| crystal | theory | remark | energy of substitutional Al above the most favourable Al configuration there [eV] | energy of the Al–vacancy complex on Rh sites above the most stable Al configuration there [eV] | excess energy of interstitial or interstitialcy Al over the most favorable Al state there [eV] |
|---|---|---|---|---|---|
| Al transport along the Σ11 (113)/[1-10] symmetric tilt grain boundary in face-centred cubic Rh | RPBE | the same calculation in r2SCAN missed its lab check | 0.00 | 1.37 | 2.32 |